Computed values

crystal  symmetry  theory  result
CeAmIn6  No. 123  DFT-r2SCAN  per-atom electron population of the occupied Am(5f) states 6.7; DOS-weighted average of E − EF over occupied Am 5f states -0.81 eV; per-atom electron population of the occupied In(5s) states 1.1; DOS-weighted average of E − EF over occupied In 5s states -5.23 eV; per-atom electron population of the occupied In(5p) states 1.8; DOS-weighted average of E − EF over occupied In 5p states -2.65 eV
Ba2BiF8  Imm2  DFT-r2SCAN  per-atom electron population of the occupied F(2p) states 5.7; band center ε_2p − E_VBM of occupied F states -2.59 eV
BaLa2Pt  No. 160  DFT-r2SCAN  per-atom electron population of the occupied Ba(5p) states 6.0; DOS-weighted average of E − EF over occupied Ba 5p states -14.53 eV; per-atom electron population of the occupied La(5d) states 2.1; DOS-weighted average of E − EF over occupied La 5d states -1.96 eV; per-atom electron population of the occupied La(4f) states 0.1; DOS-weighted average of E − EF over occupied La 4f states -2.52 eV
Y2ScZn  No. 99  DFT-r2SCAN  per-atom electron population of the occupied Y(4d) states 2.2; DOS-weighted average of E − EF over occupied Y 4d states -1.07 eV; per-atom electron population of the occupied Sc(3d) states 1.9; DOS-weighted average of E − EF over occupied Sc 3d states -1.11 eV; per-atom electron population of the occupied Zn(3d) states 9.9; DOS-weighted average of E − EF over occupied Zn 3d states -7.19 eV
Mg30MnAlO32  No. 123  r2SCAN+U  per-atom electron population of the occupied Mn(3d) states 5.9
Ca5Si2P  No. 140  DFT-r2SCAN  per-atom electron population of the occupied Si(3p) states 4.1; band center ε_3p − E_VBM of occupied Si states -1.81 eV; per-atom electron population of the occupied P(3p) states 4.9; band center ε_3p − E_VBM of occupied P states -2.47 eV
Mn3VSe4  Cmm2  r2SCAN+rVV10  per-atom electron population of the occupied Mn(3d) states 5.4; band center ε_3d − E_VBM of occupied Mn states -3.14 eV; per-atom electron population of the occupied V(3d) states 3.9; band center ε_3d − E_VBM of occupied V states -1.87 eV; per-atom electron population of the occupied Se(4p) states 4.8; band center ε_4p − E_VBM of occupied Se states -3.48 eV
CoPt3  No. 44  DFT-r2SCAN  per-atom electron population of the occupied Co(3d) states 7.6; DOS-weighted average of E − EF over occupied Co 3d states -2.89 eV; per-atom electron population of the occupied Pt(5d) states 9.0; DOS-weighted average of E − EF over occupied Pt 5d states -3.60 eV
CuRuO(AsO4)  No. 2  DFT-r2SCAN  per-atom electron population of the occupied As(4p) states 1.2; band center ε_4p − E_VBM of occupied As states -7.36 eV; per-atom electron population of the occupied O(2p) states 4.9; band center ε_2p − E_VBM of occupied O states -5.21 eV